Compound & Space group & Case & Theory & Remark & Result \\
\hline
K$_{2}$PdF$_{4}$ (potassium palladium fluoride) & C2/m & holes & HSE06 + SOC & The holes are so heavy that they may hop rather than move in bands, which the calculation assumes & Seebeck coefficient at 900 K and a carrier concentration of 1e+18 cm⁻³ 849 μV K⁻¹; Seebeck coefficient at 900 K and a carrier concentration of 1e+19 cm⁻³ 650 μV K⁻¹; Seebeck coefficient at 900 K and a carrier concentration of 1e+20 cm⁻³ 452 μV K⁻¹; Seebeck coefficient at 900 K and a carrier concentration of 1e+21 cm⁻³ 251 μV K⁻¹ \\
C$_{16}$H$_{6}$O$_{8}$Pb$_{2}$ & C2/m & holes & HSE06 + SOC & - & Seebeck coefficient at 900 K and a carrier concentration of 1e+18 cm⁻³ 682 μV K⁻¹; Seebeck coefficient at 900 K and a carrier concentration of 1e+19 cm⁻³ 484 μV K⁻¹; Seebeck coefficient at 900 K and a carrier concentration of 1e+20 cm⁻³ 285 μV K⁻¹; Seebeck coefficient at 900 K and a carrier concentration of 1e+21 cm⁻³ 85 μV K⁻¹ \\
ZnTiN$_{2}$ (zinc titanium nitride) & I$\bar{4}$2d & electron carriers & HSE06 + SOC & - & Seebeck coefficient at 900 K and a carrier concentration of 1e+18 cm⁻³ -586 μV K⁻¹; Seebeck coefficient at 900 K and a carrier concentration of 1e+19 cm⁻³ -389 μV K⁻¹; Seebeck coefficient at 900 K and a carrier concentration of 1e+20 cm⁻³ -200 μV K⁻¹; Seebeck coefficient at 900 K and a carrier concentration of 1e+21 cm⁻³ -63 μV K⁻¹ \\
BiCuOTe & P4/nmm & electron carriers & HSE06 + SOC & - & Seebeck coefficient at 900 K and a carrier concentration of 1e+18 cm⁻³ -47 μV K⁻¹; Seebeck coefficient at 900 K and a carrier concentration of 1e+19 cm⁻³ -75 μV K⁻¹; Seebeck coefficient at 900 K and a carrier concentration of 1e+20 cm⁻³ -189 μV K⁻¹; Seebeck coefficient at 900 K and a carrier concentration of 1e+21 cm⁻³ -99 μV K⁻¹ \\
Cs$_{2}$PoBr$_{6}$ & Fm$\bar{3}$m & electron carriers & HSE06 + SOC & - & Seebeck coefficient at 900 K and a carrier concentration of 1e+18 cm⁻³ -712 μV K⁻¹; Seebeck coefficient at 900 K and a carrier concentration of 1e+19 cm⁻³ -513 μV K⁻¹; Seebeck coefficient at 900 K and a carrier concentration of 1e+20 cm⁻³ -315 μV K⁻¹; Seebeck coefficient at 900 K and a carrier concentration of 1e+21 cm⁻³ -113 μV K⁻¹ \\
Y$_{3}$TaO$_{7}$ (yttrium tantalum oxide) & Cmcm & electron carriers & HSE06 + SOC & - & Seebeck coefficient at 900 K and a carrier concentration of 1e+18 cm⁻³ -759 μV K⁻¹; Seebeck coefficient at 900 K and a carrier concentration of 1e+19 cm⁻³ -561 μV K⁻¹; Seebeck coefficient at 900 K and a carrier concentration of 1e+20 cm⁻³ -363 μV K⁻¹; Seebeck coefficient at 900 K and a carrier concentration of 1e+21 cm⁻³ -169 μV K⁻¹ \\
CoB (cobalt boride) & Pnma & holes & r²SCAN + SOC & The undoped crystal's own electrons and holes change the coefficient by 10 μV/K or more up to 10²¹ per cm³ at 300 K, up to 10²¹ at 600 K and up to 10²¹ at 900 K, and the second set's often at heavier doping and lower temperature too. Those values, of which some even have their sign reversed, hang on the overlap, and on giving electrons and holes the same relaxation time. r2SCAN can close a real gap. HSE06 gives these bands a gap of 0.11 eV & Seebeck coefficient at 900 K and a carrier concentration of 1e+18 cm⁻³ -26 μV K⁻¹; Seebeck coefficient at 900 K and a carrier concentration of 1e+19 cm⁻³ -26 μV K⁻¹; Seebeck coefficient at 900 K and a carrier concentration of 1e+20 cm⁻³ -21 μV K⁻¹; Seebeck coefficient at 900 K and a carrier concentration of 1e+21 cm⁻³ 27 μV K⁻¹ \\
Al$_{2}$Si$_{2}$O$_{7}$ & C2/m & holes & r²SCAN + SOC & - & Seebeck coefficient at 900 K and a carrier concentration of 1e+18 cm⁻³ 885 μV K⁻¹; Seebeck coefficient at 900 K and a carrier concentration of 1e+19 cm⁻³ 687 μV K⁻¹; Seebeck coefficient at 900 K and a carrier concentration of 1e+20 cm⁻³ 488 μV K⁻¹; Seebeck coefficient at 900 K and a carrier concentration of 1e+21 cm⁻³ 290 μV K⁻¹ \\
C9H7NaO7 & P-1 & electrons & r²SCAN + SOC & The electrons are so heavy that they may hop rather than move in bands, which the calculation assumes & Seebeck coefficient at 900 K and a carrier concentration of 1e+18 cm⁻³ -768 μV K⁻¹; Seebeck coefficient at 900 K and a carrier concentration of 1e+19 cm⁻³ -570 μV K⁻¹; Seebeck coefficient at 900 K and a carrier concentration of 1e+20 cm⁻³ -371 μV K⁻¹; Seebeck coefficient at 900 K and a carrier concentration of 1e+21 cm⁻³ -166 μV K⁻¹ \\
Pt$_{5}$InP (platinum indium phosphide) & P4/mmm & electron carriers & HSE06 + SOC & - & Seebeck coefficient at 900 K and a carrier concentration of 1e+18 cm⁻³ -3 μV K⁻¹; Seebeck coefficient at 900 K and a carrier concentration of 1e+19 cm⁻³ -3 μV K⁻¹; Seebeck coefficient at 900 K and a carrier concentration of 1e+20 cm⁻³ -4 μV K⁻¹; Seebeck coefficient at 900 K and a carrier concentration of 1e+21 cm⁻³ -13 μV K⁻¹ \\
Sr$_{3}$CaSe$_{4}$ (strontium calcium selenide) & P4/mmm & electron carriers & r²SCAN + SOC & - & Seebeck coefficient at 900 K and a carrier concentration of 1e+18 cm⁻³ -634 μV K⁻¹; Seebeck coefficient at 900 K and a carrier concentration of 1e+19 cm⁻³ -436 μV K⁻¹; Seebeck coefficient at 900 K and a carrier concentration of 1e+20 cm⁻³ -243 μV K⁻¹; Seebeck coefficient at 900 K and a carrier concentration of 1e+21 cm⁻³ -82 μV K⁻¹ \\
Sn$_{4}$GeTe$_{4}$Se & R3m & holes & HSE06 + SOC & - & Seebeck coefficient at 900 K and a carrier concentration of 1e+18 cm⁻³ -32 μV K⁻¹; Seebeck coefficient at 900 K and a carrier concentration of 1e+19 cm⁻³ 60 μV K⁻¹; Seebeck coefficient at 900 K and a carrier concentration of 1e+20 cm⁻³ 186 μV K⁻¹ \\
stronadelphite (Sr$_{5}$(PO$_{4}$)$_{3}$F) & - & holes & HSE06 + SOC & The holes are so heavy that they may hop rather than move in bands, which the calculation assumes & Seebeck coefficient at 900 K and a carrier concentration of 1e+18 cm⁻³ 843 μV K⁻¹; Seebeck coefficient at 900 K and a carrier concentration of 1e+19 cm⁻³ 645 μV K⁻¹; Seebeck coefficient at 900 K and a carrier concentration of 1e+20 cm⁻³ 446 μV K⁻¹; Seebeck coefficient at 900 K and a carrier concentration of 1e+21 cm⁻³ 247 μV K⁻¹ \\
Al$_{2}$SbAs & I$\bar{4}$2d & holes & r²SCAN + SOC & - & Seebeck coefficient at 900 K and a carrier concentration of 1e+18 cm⁻³ 653 μV K⁻¹; Seebeck coefficient at 900 K and a carrier concentration of 1e+19 cm⁻³ 456 μV K⁻¹; Seebeck coefficient at 900 K and a carrier concentration of 1e+20 cm⁻³ 266 μV K⁻¹; Seebeck coefficient at 900 K and a carrier concentration of 1e+21 cm⁻³ 116 μV K⁻¹ \\
Ba$_{8}$PtSi$_{2}$O$_{14}$ & C2/m & holes & HSE06 + SOC & The holes are so heavy that they may hop rather than move in bands, which the calculation assumes & Seebeck coefficient at 900 K and a carrier concentration of 1e+18 cm⁻³ 751 μV K⁻¹; Seebeck coefficient at 900 K and a carrier concentration of 1e+19 cm⁻³ 553 μV K⁻¹; Seebeck coefficient at 900 K and a carrier concentration of 1e+20 cm⁻³ 354 μV K⁻¹ \\
Y3AgO6 & P-1 & electrons & r²SCAN + SOC & The undoped crystal's own electrons and holes change the coefficient by 10 μV/K or more up to 10¹⁸ per cm³ at 900 K, and the second set's often at heavier doping and lower temperature too. Those values hang on the gap, and on giving electrons and holes the same relaxation time. r2SCAN usually makes a gap too narrow. HSE06 gives these bands a gap of 2.47 eV & Seebeck coefficient at 900 K and a carrier concentration of 1e+18 cm⁻³ -712 μV K⁻¹; Seebeck coefficient at 900 K and a carrier concentration of 1e+19 cm⁻³ -536 μV K⁻¹; Seebeck coefficient at 900 K and a carrier concentration of 1e+20 cm⁻³ -339 μV K⁻¹; Seebeck coefficient at 900 K and a carrier concentration of 1e+21 cm⁻³ -150 μV K⁻¹ \\
Ca5MgSe6 & C2/m & electrons & HSE06 + SOC & - & Seebeck coefficient at 900 K and a carrier concentration of 1e+18 cm⁻³ -631 μV K⁻¹; Seebeck coefficient at 900 K and a carrier concentration of 1e+19 cm⁻³ -433 μV K⁻¹; Seebeck coefficient at 900 K and a carrier concentration of 1e+20 cm⁻³ -240 μV K⁻¹; Seebeck coefficient at 900 K and a carrier concentration of 1e+21 cm⁻³ -78 μV K⁻¹ \\
Hf$_{2}$ZrN$_{4}$ (hafnium zirconium nitride) & Cmcm & electron carriers & HSE06 + SOC & - & Seebeck coefficient at 900 K and a carrier concentration of 1e+18 cm⁻³ -271 μV K⁻¹; Seebeck coefficient at 900 K and a carrier concentration of 1e+19 cm⁻³ -378 μV K⁻¹; Seebeck coefficient at 900 K and a carrier concentration of 1e+20 cm⁻³ -199 μV K⁻¹; Seebeck coefficient at 900 K and a carrier concentration of 1e+21 cm⁻³ -57 μV K⁻¹ \\
TlBSe3 & Cc & holes & r²SCAN + SOC & The undoped crystal's own electrons and holes change the coefficient by 10 μV/K or more up to 10¹⁸ per cm³ at 900 K, and the second set's often at heavier doping and lower temperature too. Those values hang on the gap, and on giving electrons and holes the same relaxation time. r2SCAN usually makes a gap too narrow. HSE06 gives these bands a gap of 1.56 eV & Seebeck coefficient at 900 K and a carrier concentration of 1e+18 cm⁻³ 590 μV K⁻¹; Seebeck coefficient at 900 K and a carrier concentration of 1e+19 cm⁻³ 475 μV K⁻¹; Seebeck coefficient at 900 K and a carrier concentration of 1e+20 cm⁻³ 280 μV K⁻¹; Seebeck coefficient at 900 K and a carrier concentration of 1e+21 cm⁻³ 106 μV K⁻¹ \\
CsAgCl2 & Cmcm & holes & r²SCAN + SOC & - & Seebeck coefficient at 900 K and a carrier concentration of 1e+18 cm⁻³ 771 μV K⁻¹; Seebeck coefficient at 900 K and a carrier concentration of 1e+19 cm⁻³ 573 μV K⁻¹; Seebeck coefficient at 900 K and a carrier concentration of 1e+20 cm⁻³ 374 μV K⁻¹; Seebeck coefficient at 900 K and a carrier concentration of 1e+21 cm⁻³ 176 μV K⁻¹ \\
AgCdAlTe$_{3}$ (silver cadmium aluminum telluride) & Cm & electron carriers & r²SCAN + SOC & The undoped crystal's own electrons and holes change the coefficient by 10 μV/K or more up to 10¹⁸ per cm³ at 900 K, and the second set's often at heavier doping and lower temperature too. Those values hang on the gap, and on giving electrons and holes the same relaxation time. r2SCAN usually makes a gap too narrow. HSE06 gives these bands a gap of 1.22 eV & Seebeck coefficient at 900 K and a carrier concentration of 1e+18 cm⁻³ -464 μV K⁻¹; Seebeck coefficient at 900 K and a carrier concentration of 1e+19 cm⁻³ -296 μV K⁻¹; Seebeck coefficient at 900 K and a carrier concentration of 1e+20 cm⁻³ -183 μV K⁻¹ \\
BaAs$_{2}$P & C2/m & holes & HSE06 + SOC & - & Seebeck coefficient at 900 K and a carrier concentration of 1e+18 cm⁻³ 443 μV K⁻¹; Seebeck coefficient at 900 K and a carrier concentration of 1e+19 cm⁻³ 430 μV K⁻¹; Seebeck coefficient at 900 K and a carrier concentration of 1e+20 cm⁻³ 244 μV K⁻¹; Seebeck coefficient at 900 K and a carrier concentration of 1e+21 cm⁻³ 104 μV K⁻¹ \\
Ba3Ta2O8 & R-3m & holes & r²SCAN + SOC & The holes are so heavy that they may hop rather than move in bands, which the calculation assumes & Seebeck coefficient at 900 K and a carrier concentration of 1e+18 cm⁻³ 869 μV K⁻¹; Seebeck coefficient at 900 K and a carrier concentration of 1e+19 cm⁻³ 671 μV K⁻¹; Seebeck coefficient at 900 K and a carrier concentration of 1e+20 cm⁻³ 473 μV K⁻¹; Seebeck coefficient at 900 K and a carrier concentration of 1e+21 cm⁻³ 274 μV K⁻¹ \\
hashemite (BaCrO$_{4}$) & - & electron carriers & r²SCAN + SOC & The electrons are so heavy that they may hop rather than move in bands, which the calculation assumes & Seebeck coefficient at 900 K and a carrier concentration of 1e+18 cm⁻³ -880 μV K⁻¹; Seebeck coefficient at 900 K and a carrier concentration of 1e+19 cm⁻³ -682 μV K⁻¹; Seebeck coefficient at 900 K and a carrier concentration of 1e+20 cm⁻³ -483 μV K⁻¹; Seebeck coefficient at 900 K and a carrier concentration of 1e+21 cm⁻³ -284 μV K⁻¹ \\
Ge$_{2}$ON$_{2}$ & Cmc2$_{1}$ & holes & r²SCAN + SOC & - & Seebeck coefficient at 900 K and a carrier concentration of 1e+18 cm⁻³ 833 μV K⁻¹; Seebeck coefficient at 900 K and a carrier concentration of 1e+19 cm⁻³ 635 μV K⁻¹; Seebeck coefficient at 900 K and a carrier concentration of 1e+20 cm⁻³ 438 μV K⁻¹; Seebeck coefficient at 900 K and a carrier concentration of 1e+21 cm⁻³ 246 μV K⁻¹ \\
triclinic CaGe$_{2}$O$_{5}$ & - & holes & r²SCAN + SOC & - & Seebeck coefficient at 900 K and a carrier concentration of 1e+18 cm⁻³ 808 μV K⁻¹; Seebeck coefficient at 900 K and a carrier concentration of 1e+19 cm⁻³ 609 μV K⁻¹; Seebeck coefficient at 900 K and a carrier concentration of 1e+20 cm⁻³ 411 μV K⁻¹; Seebeck coefficient at 900 K and a carrier concentration of 1e+21 cm⁻³ 211 μV K⁻¹ \\
Ca$_{5}$(AsO$_{4}$)$_{3}$F & P$\bar{1}$ & holes & r²SCAN + SOC & The holes are so heavy that they may hop rather than move in bands, which the calculation assumes & Seebeck coefficient at 900 K and a carrier concentration of 1e+18 cm⁻³ 869 μV K⁻¹; Seebeck coefficient at 900 K and a carrier concentration of 1e+19 cm⁻³ 670 μV K⁻¹; Seebeck coefficient at 900 K and a carrier concentration of 1e+20 cm⁻³ 472 μV K⁻¹; Seebeck coefficient at 900 K and a carrier concentration of 1e+21 cm⁻³ 273 μV K⁻¹ \\
gamma0-Li$_{2}$MgSiO$_{4}$ & - & holes & r²SCAN + SOC & The holes are so heavy that they may hop rather than move in bands, which the calculation assumes & Seebeck coefficient at 900 K and a carrier concentration of 1e+18 cm⁻³ 849 μV K⁻¹; Seebeck coefficient at 900 K and a carrier concentration of 1e+19 cm⁻³ 651 μV K⁻¹; Seebeck coefficient at 900 K and a carrier concentration of 1e+20 cm⁻³ 452 μV K⁻¹; Seebeck coefficient at 900 K and a carrier concentration of 1e+21 cm⁻³ 254 μV K⁻¹ \\
Hf$_{3}$ZrS$_{8}$ (hafnium zirconium sulfide) & R$\bar{3}$m & holes & HSE06 + SOC & - & Seebeck coefficient at 900 K and a carrier concentration of 1e+18 cm⁻³ 725 μV K⁻¹; Seebeck coefficient at 900 K and a carrier concentration of 1e+19 cm⁻³ 527 μV K⁻¹; Seebeck coefficient at 900 K and a carrier concentration of 1e+20 cm⁻³ 329 μV K⁻¹; Seebeck coefficient at 900 K and a carrier concentration of 1e+21 cm⁻³ 142 μV K⁻¹ \\
β-Sr$_{2}$SiO$_{4}$ & P2$_{1}$/c & holes & r²SCAN + SOC & The holes are so heavy that they may hop rather than move in bands, which the calculation assumes & Seebeck coefficient at 900 K and a carrier concentration of 1e+18 cm⁻³ 831 μV K⁻¹; Seebeck coefficient at 900 K and a carrier concentration of 1e+19 cm⁻³ 633 μV K⁻¹; Seebeck coefficient at 900 K and a carrier concentration of 1e+20 cm⁻³ 435 μV K⁻¹; Seebeck coefficient at 900 K and a carrier concentration of 1e+21 cm⁻³ 238 μV K⁻¹ \\
β-Al$_{2}$TiO$_{5}$ & - & holes & r²SCAN + SOC & - & Seebeck coefficient at 900 K and a carrier concentration of 1e+18 cm⁻³ 723 μV K⁻¹; Seebeck coefficient at 900 K and a carrier concentration of 1e+19 cm⁻³ 525 μV K⁻¹; Seebeck coefficient at 900 K and a carrier concentration of 1e+20 cm⁻³ 332 μV K⁻¹; Seebeck coefficient at 900 K and a carrier concentration of 1e+21 cm⁻³ 171 μV K⁻¹ \\
ZrTe5 & Cm & holes & HSE06 + SOC & - & Seebeck coefficient at 900 K and a carrier concentration of 1e+18 cm⁻³ 45 μV K⁻¹; Seebeck coefficient at 900 K and a carrier concentration of 1e+19 cm⁻³ 163 μV K⁻¹; Seebeck coefficient at 900 K and a carrier concentration of 1e+20 cm⁻³ 187 μV K⁻¹; Seebeck coefficient at 900 K and a carrier concentration of 1e+21 cm⁻³ 62 μV K⁻¹ \\